Computed values

According to harmonic transition-state theory on r2SCAN+rVV10//rev-vdW-DF2, H elimination from adsorbed cyclo[CH(SiH3)CHCHCHCH] to adsorbed cyclo[CH(SiH2)CHCHCHCH] plus adsorbed H on the Si-terminated Mo5Si3(110) surface (remark: the same calculation in rev-vdW-DF2 missed its lab check on barriers; it probably has a faster way to split; no saddle was found on the path) has a log10 of the rate constant of the forward reaction in s⁻¹ at 200 °C of 11.0, a log10 of the rate constant of the forward reaction in s⁻¹ at 300 °C of 11.5, a log10 of the rate constant of the forward reaction in s⁻¹ at 400 °C of 11.8, a log10 of the backward rate constant in site⁻¹ s⁻¹ at 300 °C and unit coverages of 3.9 and a log10 of the reactive sticking probability at 300 °C of 0.0. At the harmonic transition-state theory on rev-vdW-DF2 level, the surface reaction H2* + Cl* ⟶ HCl* + H* over mixed Co–Si-terminated CoSi(100) with 8.5 nm⁻² of preadsorbed Cl (1.17 nm² cell) (remark: this method missed its lab check on clean surfaces' barriers; the surface itself rearranges; the layer rearranges into a higher form than its reference, and a lower one may exist; the barrier may be too high, as the path starts above the reactants' lowest state) shows a log10 k_fwd (s⁻¹ per site, unit coverages) at 200 °C of 4.9, a log10 k_fwd (s⁻¹ per site, unit coverages) at 300 °C of 6.3 and a log10 k_fwd (s⁻¹ per site, unit coverages) at 400 °C of 7.2. At the harmonic transition-state theory on optB88-vdW//rev-vdW-DF2 level, the reaction AlH(CH3)2* → Al(CH3)2* + H* on Al-terminated θ-CuAl2(001) precovered with 1.1 iPr-amd per nm² (1.83 nm² cell, iPr-amd: N,N'-diisopropylacetamidinate) (remark: the same calculation in rev-vdW-DF2 missed its lab check on clean surfaces' barriers) shows a log10 of the rate constant of the forward reaction in s⁻¹ at 200 °C of 8.5, a log10 of the rate constant of the forward reaction in s⁻¹ at 300 °C of 9.3, a log10 of the rate constant of the forward reaction in s⁻¹ at 400 °C of 9.9, a log10 of the backward rate constant in site⁻¹ s⁻¹ at 300 °C and unit coverages of 12.4 and a log10 of the reactive uptake coefficient at 300 °C, excluding site blocking by the layer of 0.0. According to harmonic transition-state theory on RPBE//rev-vdW-DF2, the reaction Ru(dmpd)2* → Ru(dmpd)* + dmpd* on Ru(10-11) (dmpd: 2,4-dimethylpentadienyl) (remark: the path may rise further; only an estimate, as no saddle converged; the reactant is unbound in this method, so this means little) has a log10 of the rate constant of the forward reaction in s⁻¹ at 200 °C of 9.6, a log10 of the rate constant of the forward reaction in s⁻¹ at 300 °C of 10.1 and a log10 of the rate constant of the forward reaction in s⁻¹ at 400 °C of 10.5.